Compound	Space group	Method	Result
K₂Ti(IO₃)₆	R3̄	DFT-r2SCAN	me* (∥ ab) 3.1 m₀; c-axis electron effective mass 5.8 m₀
CsMgAcF₆	Imma	r²SCAN shifted to the HSE06 gap	n∞ 1.48; ε_inf 2.19; refractive index at 589 nm 1.49; long-wavelength refractive-index anisotropy 0.016; birefringence Δn at 589 nm 0.016; Abbe's number 94
ScCu₉Sn₂	R3̄m	DFT-r2SCAN	400–700 nm absorption cross section per volume of a sphere in water in the small-particle limit 15 μm²/μm³; 700–1350 nm absorption cross section per volume of a sphere in water in the small-particle limit 3.0 μm²/μm³
VWFe	P4/nmm	DFT-r2SCAN	V 3d PDOS per atom integrated over occupied states 3.9; centre of gravity of the occupied V 3d states with respect to the Fermi energy -1.94 eV; W 5d PDOS per atom integrated over occupied states 5.0; centre of gravity of the occupied W 5d states with respect to the Fermi energy -2.71 eV; Fe 3d PDOS per atom integrated over occupied states 6.7; centre of gravity of the occupied Fe 3d states with respect to the Fermi energy -2.63 eV